Simulation summary

r2SCAN gives a neutral Mn vacancy (VMn) in Al5Mn (P-62m, hexagonal) (supercell of 36 atoms) (remark: doubtful: the moment doesn't fit the electron count, so bands are partly filled on this k-mesh) a calculated energy gap between occupied and unoccupied states of 0.000 eV. PBEsol predicts that Ta2VO6 (P42/mnm) (remark: not the ground state; doubtful: the moment doesn't fit the electron count, so bands are partly filled on this k-mesh) has a calculated energy gap between occupied and unoccupied states of 0.000 eV. HSE06 gives a substitutional Te impurity at the Bi site (TeBi) in Bi2Sr3 (R-3, rhombohedral) (x_Te = 8.33%) a calculated energy gap between occupied and unoccupied states of 0.051 eV, a net spin magnetic moment per cell of 0.992 Bohr magnetons and a maximum local spin moment of 0.043 Bohr magnetons. mBJ predicts that a neutral Sb interstitial (Sb_i) in Ga3As2Sb (R3, rhombohedral) (supercell of 24 atoms) has a calculated energy gap between occupied and unoccupied states of 0.000 eV. PBE0 gives Cl substituting for O (5-fold site) in Rb2Sb2Al2O7 (P-3m1) (1 in 14) a calculated energy gap between occupied and unoccupied states of 2.218 eV, a net spin magnetic moment per cell of 1 Bohr magnetons and a maximum local spin moment of 0.497 Bohr magnetons. DD-RSH-CAM predicts that a substitutional Sr impurity at the Y site (SrY) (site 2 of 2) in h-InYO3 (1-in-6 replacement) has a calculated energy gap between occupied and unoccupied states of 0.000 eV, a net spin magnetic moment per cell of 1 Bohr magnetons and a maximum local spin moment of 0.134 Bohr magnetons. r2SCAN gives Sn2Ge9Si (P3m1) a calculated energy gap between occupied and unoccupied states of 0.000 eV. SOGGA predicts that a neutral S vacancy (VS) (site 2 of 3) in ordered PbSn2S1.5Se1.5 (P3m1, trigonal) (supercell of 36 atoms) has a calculated energy gap between occupied and unoccupied states of 0.000 eV. CAM-B3LYP gives a neutral Sr vacancy (VSr) in ZrSrGeO5 (C2/c, monoclinic) (supercell of 32 atoms) a calculated energy gap between occupied and unoccupied states of 5.157 eV, a net spin magnetic moment per cell of 2 Bohr magnetons and a maximum local spin moment of 0.614 Bohr magnetons. PBEsol predicts that a substitutional Sn impurity at the Ga site (SnGa) (next to 4 As) in ordered GaP0.375As0.375Sb0.25 (Amm2, orthorhombic) (1-in-16 replacement) has a calculated energy gap between occupied and unoccupied states of 0.000 eV. r2SCAN predicts that a neutral Cu interstitial in CaMg2S3 (P-3m1) (24-atom cell) has a calculated energy gap between occupied and unoccupied states of 0.000 eV. r2SCAN+rVV10 predicts that a substitutional Zn impurity at the Ga site (ZnGa) (site 6 of 7) in Ga7As5Sb2 (R3m, rhombohedral) (x_Zn = 3.57%) has a calculated energy gap between occupied and unoccupied states of 0.000 eV. HLE17 gives Ti substituting for Sn in rock-salt SnTe (Fm-3m) (1 in 16) a calculated energy gap between occupied and unoccupied states of 0.000 eV. LDA gives neutral antisite Sn on the Te sublattice (SnTe) (site 3 of 4) in Sn2GeSeTe2 (P3m1, trigonal) (supercell of 48 atoms) a calculated energy gap between occupied and unoccupied states of 0.000 eV. HSE06 gives a substitutional Bi impurity at the Te site (BiTe) in ordered K0.5Na0.5CuTe (P-3m1, trigonal) (1-in-8 replacement) a calculated energy gap between occupied and unoccupied states of 0.000 eV. HSE06+D3(BJ) gives a substitutional vanadium impurity at the Bi site (site 1 of 3) in nevskite (BiSe) (1-in-18 replacement) (remark: doubtful: the moment doesn't fit the electron count, so bands are partly filled on this k-mesh) a calculated energy gap between occupied and unoccupied states of 0.000 eV, a net spin magnetic moment per cell of 2.5 Bohr magnetons and a maximum local spin moment of 2.558 Bohr magnetons. r2SCAN gives a substitutional Sn impurity at the Zr site (SnZr) in ZrS (I41md, tetragonal) (1-in-18 replacement) a calculated energy gap between occupied and unoccupied states of 0.000 eV. r2SCAN+D3(BJ)-ATM gives a neutral As vacancy (VAs) (site 7 of 7) in AlGa5InAs7 (R3m, rhombohedral) (supercell of 42 atoms) a calculated energy gap between occupied and unoccupied states of 0.000 eV. TM predicts that a substitutional Au impurity at the Hg site (AuHg) (site 2 of 2) in ordered Cd0.5Hg0.5Te (P3m1, trigonal) (1-in-8 replacement) has a calculated energy gap between occupied and unoccupied states of 0.000 eV. HSE06 predicts that a substitutional Mg impurity at the In site (MgIn) (site 2 of 4) in ordered In0.5Al0.5P0.375As0.625 (Cm, monoclinic) (1-in-8 replacement) has a calculated energy gap between occupied and unoccupied states of 0.000 eV. r2SCAN-L predicts that a substitutional Cl impurity at the S site (ClS) in ordered Cd0.5Hg0.5S0.25Te0.75 (R3m, rhombohedral) (1-in-4 replacement) has a calculated energy gap between occupied and unoccupied states of 0.000 eV. PBEsol gives a substitutional In impurity at the Cd site (InCd) (site 1 of 2) in ordered Cd0.75Hg0.25S0.5Te0.5 (Amm2, orthorhombic) (1-in-12 replacement) a calculated energy gap between occupied and unoccupied states of 0.000 eV. PBEsol predicts that a substitutional Pd impurity at the Ni site (PdNi) (site 2 of 2) in α-MoNiO4 (1-in-4 replacement) has a calculated energy gap between occupied and unoccupied states of 0.188 eV. WC gives a substitutional W impurity at the Al site (WAl) in 413 MAX phase AlTi4N3 (x_W = 25%) a calculated energy gap between occupied and unoccupied states of 0.000 eV. DD-PBE0 gives a substitutional As impurity at the Ag site (AsAg) in AgNCO (P21/m, monoclinic) (1-in-8 replacement) a calculated energy gap between occupied and unoccupied states of 2.544 eV, a net spin magnetic moment per cell of 2 Bohr magnetons and a maximum local spin moment of 0.656 Bohr magnetons. OFR2 predicts that Sb substituting for Hg (site 1 of 2) in Hg2ZnTe3 (P3m1) (1 in 8) has a calculated energy gap between occupied and unoccupied states of 0.000 eV. vdW-DF2 gives a neutral Sn vacancy (4-fold site) in Sn2Ge3SiN8 (R3m) (28-atom cell) a calculated energy gap between occupied and unoccupied states of 0.000 eV. LDA predicts that a neutral Ge vacancy (VGe) (site 2 of 6) in ordered Ge0.75Si0.25 (P-1, triclinic) (supercell of 32 atoms) has a calculated energy gap between occupied and unoccupied states of 0.000 eV. N12 gives a neutral Sn interstitial (Sn_i) in SnPb5S6 (C2/m, monoclinic) (supercell of 36 atoms) a calculated energy gap between occupied and unoccupied states of 0.126 eV. CAM-B3LYP predicts that In substituting for Si in Cd4SiSe6 (Cc) (1 in 4) has a calculated energy gap between occupied and unoccupied states of 0.000 eV. HSE06 gives a substitutional Hf impurity at the Zn site (HfZn) in chalcopyrite ZnSiAs2 (I-42d, tetragonal) (x_Hf = 25%) a calculated energy gap between occupied and unoccupied states of 0.000 eV. r2SCAN+D3(BJ) predicts that a neutral Sn vacancy (VSn) (site 3 of 3) in Sn3TiS6Se2 (P3m1, trigonal) (supercell of 36 atoms) has a calculated energy gap between occupied and unoccupied states of 0.000 eV.